Simulation summary

When Ca2NiSi3 [P6/mmm] is calculated with r2SCAN, the K0 is 76 GPa.

When half-Heusler MgNiBi is calculated with r2SCAN, the K0 is 78 GPa.

When Ge1 Sr1 Zn1 [P6_3/mmc] is calculated with r2SCAN, the K0 is 51 GPa.

When Li4Mn11O24 [C2/m] is calculated with r2SCAN+U, the K0 is 77 GPa.

When Au1 Pd2 Y5 [P4/ncc] is calculated with r2SCAN, the K0 is 66 GPa.

When Al2 Co1 Ru1 [Fm-3m] is calculated with r2SCAN, the K0 is 184 GPa.

We ran r2SCAN+rVV10 on AgBe2AlTe4 [I-4] and found that its K0 is 56 GPa.

We ran r2SCAN on P1 Pt1 Rh1 [F-43m] and found that its K0 is 236 GPa.

We ran r2SCAN on Ta2WPt [P4/nmm] and found that its K0 is 247 GPa.

We ran r2SCAN on Ac1 N1 O2 Zr1 [Pna2_1] and found that its K0 is 170 GPa.

We ran r2SCAN+U on O32 Pt1 Ti15 [I-4m2] and found that its K0 is 194 GPa.

When Al3 Ga5 Ge1 O14 [P1] is calculated with r2SCAN, the K0 is 231 GPa.

When K1 O12 Pb5 Sc1 [Pnma] is calculated with r2SCAN+rVV10, the K0 is 92 GPa.

When As2 Ge2 Ir6 Si2 Sr2 Tl1 [I4/mmm] is calculated with r2SCAN, the K0 is 82 GPa.

When As2 In1 Rh5 [Pbam] is calculated with r2SCAN+rVV10, the K0 is 138 GPa.

We ran r2SCAN on Bi12 Ir1 O24 Sc1 Y2 [R-3] and found that its K0 is 68 GPa.

When Si3 Ti2 Zr3 [P6_3/mcm] is calculated with r2SCAN, the K0 is 139 GPa.

We ran r2SCAN+rVV10 on In1 Mo1 O2 [P2_1/m] and found that its K0 is 119 GPa.

We ran PBEsol on K1 N1 O2 Zr2 [P-3m1] and found that its K0 is 145 GPa.

When ZnGaIO6 [P321] is calculated with r2SCAN+rVV10, the K0 is 176 GPa.

We ran r2SCAN+rVV10 on F4 In1 O2 Sb1 [P2/c] and found that its K0 is 62 GPa.

When Ti4GaGe3Sb3Te [P4/nmm] is calculated with r2SCAN, the K0 is 102 GPa.

When ScZr11N16 [Pm] is calculated with r2SCAN, the K0 is 204 GPa.

We ran r2SCAN on Re3B4 [P-3m1] and found that its K0 is 360 GPa.

We ran r2SCAN+rVV10 on La3 N1 Sb2 [Pnma] and found that its K0 is 56 GPa.

When oxammite ((NH4)2C2O4·H2O) is calculated with r2SCAN+rVV10, the K0 is 31 GPa.

We ran r2SCAN on Cs1 Ga2 Ir4 Si2 [P4/mmm] and found that its K0 is 67 GPa.

When C4 I1 Nb1 Sc4 [R-3m] is calculated with r2SCAN, the K0 is 135 GPa.

When CaMgTe2 [Pnma] is calculated with r2SCAN+rVV10, the K0 is 45 GPa.

When Cu1 In3 P2 Te2 [P-4m2] is calculated with r2SCAN+rVV10, the K0 is 61 GPa.

We ran r2SCAN+U on B1 manganous oxide and found that its K0 is 161 GPa. In the lab, MnO (Fm-3m) shows a bulk modulus of 151.6 GPa (rock salt, 280 K, adiabatic, pulse ultrasonics).

When La12BiMg3Al5Se27 [P3] is calculated with r2SCAN, the K0 is 47 GPa.